Calculated properties

Crystal & Space group & Method & Result \\
\hline
EuAgBi & P6₃/mmc, No. 194 & r2SCAN+rVV10 & avg. Bader vol. (Eu) 22.0 Å3; avg. Bader vol. (Ag) 24.8 Å3; avg. Bader vol. (Bi) 36.6 Å3 \\
AmNbO₄ & P2/c, No. 13 & r²SCAN & avg. Bader vol. (Am) 16.5 Å3; avg. Bader vol. (Nb) 9.6 Å3; avg. Bader vol. (O) 13.0 Å3 \\
BiIn2AlS6 & C2/c & r2SCAN+rVV10 & avg. Bader vol. (Bi) 23.2 Å3; avg. Bader vol. (In) 17.5 Å3; avg. Bader vol. (Al) 5.7 Å3; avg. Bader vol. (S) 30.9 Å3 \\
Ca₂Rh₅B₂Bi & P4/mbm, No. 127 & r²SCAN & avg. Bader vol. (Ca) 11.7 Å3; avg. Bader vol. (Rh) 18.1 Å3; avg. Bader vol. (B) 8.1 Å3; avg. Bader vol. (Bi) 21.4 Å3 \\
Ni₅Si₂P₃ & Pbca, No. 61 & r²SCAN & avg. Bader vol. (Ni) 10.9 Å3; avg. Bader vol. (Si) 12.0 Å3; avg. Bader vol. (P) 14.8 Å3 \\
Ta₄InSnC₂ & P6̄m2, No. 187 & r²SCAN & avg. Bader vol. (Ta) 14.2 Å3; avg. Bader vol. (In) 22.4 Å3; avg. Bader vol. (Sn) 22.8 Å3; avg. Bader vol. (C) 11.3 Å3 \\
K₂PdH₂F₈ & P2₁/c, No. 14 & r²SCAN & avg. Bader vol. (K) 19.1 Å3; avg. Bader vol. (Pd) 10.3 Å3; avg. Bader vol. (H) 1.1 Å3; avg. Bader vol. (F) 16.1 Å3 \\
Ba₈Rh₃RuO₁₆ & I4/mmm, No. 139 & r²SCAN & avg. Bader vol. (Ba) 22.6 Å3; avg. Bader vol. (Rh) 10.9 Å3; avg. Bader vol. (Ru) 9.8 Å3; avg. Bader vol. (O) 12.8 Å3 \\
Li3Pa3USe8 & R-3m & r²SCAN & avg. Bader vol. (Li) 4.1 Å3; avg. Bader vol. (Pa) 22.2 Å3; avg. Bader vol. (U) 21.5 Å3; avg. Bader vol. (Se) 35.3 Å3 \\
Sc₄AuSnO & Cmcm, No. 63 & r²SCAN & avg. Bader vol. (Sc) 11.9 Å3; avg. Bader vol. (Au) 37.4 Å3; avg. Bader vol. (Sn) 38.7 Å3; avg. Bader vol. (O) 12.2 Å3 \\
ZrVGe & P4/nmm & r²SCAN & avg. Bader vol. (Zr) 15.8 Å3; avg. Bader vol. (V) 12.8 Å3; avg. Bader vol. (Ge) 22.4 Å3 \\
Fr₂SnPo₃ & C2/m, No. 12 & r2SCAN+rVV10 & avg. Bader vol. (Fr) 47.2 Å3; avg. Bader vol. (Sn) 29.0 Å3; avg. Bader vol. (Po) 57.4 Å3 \\